4H-SiC, Ge-for-Si substitution paired with an O-for-C substitution (Ge_Si–O_C), 4H polytype, charge +2, on the C site with 4 Si at 1.88 to 1.90 Å and the Si site with 4 C at 1.89 to 1.90 Å, atom: C with 3 Si at 1.88 to 1.92 Å and 1 Ge at 1.90 Å, 1.9 Å from the defect
functional: r²SCAN ΔSCF
remark: such values missed their lab check
carbon 1s core-electron binding energy minus its value at the same site in the defect-free lattice: 1.13 eV
C 1s core-level binding energy shift relative to the average over C sites in the perfect crystal: 1.15 eV
initial-state component of the carbon 1s XPS chemical shift, referenced to the same crystallographic site in the defect-free host: 1.24 eV
final-state term of the C 1s CLS (referenced to the equivalent site in the defect-free bulk): -0.11 eV

free-standing (0001) film of 6 cation layers cut from hexagonal (P-3m1) La2O3, indexed on a 3.9 × 3.9 × 6.1 Å cell, 2×2 cell, bare, doped with 2 N for O and 1 O vacancy per 53 Å² cell, dopants in the second cation layer
functional: LDA on r²SCAN+rVV10 geometries
remark: not checked against measurements
nitrogen incorporation energy with uptake of NH3 and release of H2O: 3.836 eV per N
doping-induced change in the vacuum level difference (dopant-side surface minus opposite surface): -0.42 eV

β-Si3N4(0001) slab terminated by 6.0 OH and 6.0 NH per square nanometer of surface, B atom (bonded to 3 F, and to O of the surface) of intact adsorbed BF3, coverage 0.67 per nm²
functional: PBEsol ΔSCF on r²SCAN+rVV10 geometries
remark: not checked against measurements; the surface is metastable, as it has a lower form; a bond of the surface opens
B 1s chemical shift referenced to the boron atom bonded to 3 F in the free BF3 molecule: -3.80 eV

CaO [Fm-3m, no. 225], cleavage along the (100) plane, cut between atomic planes 2.40 Å apart, with Ca and O outermost on both sides
functional: HSE06 on r²SCAN geometries
remark: not checked against measurements
ideal work of separation to form two surfaces relaxed with (1×1) periodicity: 1.409 J m-2

orthorhombic PbZrO3, Ge-for-Zr substitution (Ge_Zr)
functional: DD-RSH-CAM
remark: this charge state isn't settled
Ge–O nearest-neighbour bond length for charge +3: 1.75 Å
distance of the Ge atom from the lattice site, charge +3: 0.58 Å
Ge–O nearest-neighbour bond length for charge 0: 1.78 Å
distance of the Ge atom from the lattice site, charge 0: 0.22 Å
Ge–O nearest-neighbour bond length for charge -2: 1.87 Å
distance of the Ge atom from the lattice site, charge -2: 0.44 Å

C [Fd-3m], Au on C's site, charge -2, spin 1/2, about Cs symmetry, nucleus: Au with 7 C at 1.91 to 2.53 Å, part of the defect, 1.92 Å from the atom with the most spin
functional: DD-PBE0 on HSE06 geometries
spin density integrated over the atom's Voronoi cell: 0.256 electrons

I loss from SiHI3* to give SiHI2* and I* on the Si-terminated (210) facet of HfSi (axis convention b < c < a)
functional: RPBE//rev-vdW-DF2
remark: not checked against measurements; an adsorbate has partly split
surface reaction energy ΔE, each adsorbate in its own cell: -1.04 eV

vapor-phase conversion of IrHF5 and BH3 into IrH2F4 and BH2F by exchange of ligands
functional: ωB97X-D3(BJ)
remark: a species has a lower, rearranged form
entropy change of the reaction at 298 K and 1 bar: 16.6 J/(mol K)
ΔZPE_rxn: 4.7 kJ/mol

the reaction CH3CH2I* → CH2CH2I* + H* on Mo(110) precovered with 1.8 CH2CHCHCH2 per nm², 1.12 nm² cell
functional: harmonic transition-state theory on optB88-vdW//rev-vdW-DF2
remark: the same calculation in rev-vdW-DF2 missed its lab check on clean surfaces' barriers; the layer has a lower arrangement that the search missed; any barrier to entering the layer is left out; the saddle is mainly another motion than the bond's breaking; further bonds break past the saddle
log10 of the unblocked reaction probability per gas-surface encounter at 300 °C (no blocking by the layer): 0.0

(10-10) slab in vacuum with 6 cation layers cleaved from bulk wurtzite ZnO (space group P6_3mc), 2×1 cell, bare, doped with 1 Ga for Zn and 1 N for O per 34 Å² cell, dopants in the second cation layer
functional: r²SCAN+rVV10
remark: not checked against measurements
mean Ga ECoN: 3.9
mean Ga bond distance: 1.889 Å
mean QTAIM charge of Ga: 1.78 e
mean N–cation coordination number: 4
mean N bond distance: 1.900 Å
mean QTAIM charge of N: -1.53 e

oxidation of the Si–H bond in the silicon cluster model Si(SiH3)2(OH)–H by ClO⁻ in aqueous solution, 3 further explicit waters, etchant at 1 mol/L, multistep oxidation
functional: ωB97M-V/SMD//B3LYP-D4
remark: this method missed its lab check; the change with temperature is unreliable; only the oxidant's O transfer was searched, and its Cl transfer may be much faster
Gibbs free energy barrier at 80 °C (largest rise from the reactants or any preceding minimum): 82.0 kJ/mol
log₁₀(k_TST/s⁻¹) per bond (80 °C, [etchant] = 1 M): 0.7

V_O near the HfSiO4/Si(001) interface, 2.9 Å into the amorphous HfSiO4 from interface 2, the lower (001) face of Si against HfSiO4, at a site bonded to 3 Hf
functional: HISS
remark: one site in one model; one charge is only metastable; includes a wider rearrangement of the stack; the carrier is trapped on other atoms nearby; not converged with the cell's size; the same calculation in HSE06 missed its lab check
(+1/0) charge transition level above the Si VBM: -0.01 eV

diffusion of the pair of substitutional P and a vacancy on Si sites in bulk C54 TiSi2
functional: DFT (PBEsol)
remark: the same calculation in r2SCAN missed its lab check
migration energy: 0.67 eV

amorphous InGaO_x (In/Ga = 1/5), O atom (bonded to 2 In and 1 Ga; 3.23 Å from the defect) at interstitial H (charge +1; as a hydroxyl; nearest metals Ga at 2.3 Å, Ga at 2.6 Å, Ga at 2.8 Å, Ga at 2.8 Å and Ga at 2.8 Å)
functional: HSE06 on r²SCAN geometries
remark: such values missed their lab check; a learned potential made the glass; the sign means little, as η is near 1
oxygen-17 quadrupolar coupling C_Q: 4.72 MHz

Sc solute occupying a host-atom site in the Σ5 (310)/[001] symmetric tilt GB of fcc Cu, one Sc atom per 0.20 nm² of boundary, pulled along its normal at 0 K with the lateral lattice held, 40-site bicrystal 3.6 Å across at its narrowest with boundaries 12 Å apart, strain counted from the clean bicrystal's length
functional: DFT (r2SCAN)
remark: not fully relaxed
largest interstitial hole radius at 30% strain, measured to the nearest atom centre: 2.8 Å
greatest lateral slip between neighboring atoms at 30% applied strain: 1.9 Å

AlSb [F-43m, no. 216], Sb_Al at the Al core of the 30° Shockley partial dislocation, Burgers vector 1/6⟨112⟩, line along ⟨110⟩, glide plane (111), core structure: glide set, with its core atoms paired along the line, one defect per 17.5 Å of line
functional: DFT (r2SCAN)
remark: not checked against measurements; includes the potential of a charged line, which depends on the cell
ε(+2/+1) − E_VBM,bulk at the core: 0.64 eV